Computed values

GFN1-xTB (tight binding) predicts that GeSi5 (No. 12) (-1% [010] uniaxial strain) has a theoretical E_gap of 0.42 eV.
DFT-PBEsol predicts that PbSiGe2 (No. 115) ((001) in-plane biaxial strain of -0.5%) has a theoretical E_gap of 0.00 eV.
When unstrained AlN (wurtzite, P63mc) is measured, the band gap is 6.0 eV (300 K). DFT-PBE gives w-aluminium nitride ((0001) in-plane biaxial strain of +1.2%) a theoretical E_gap of 3.94 eV.
SCAN predicts that HFeS2 (No. 63) (3 GPa) (remark: doubtful) has a theoretical E_gap of 0.00 eV.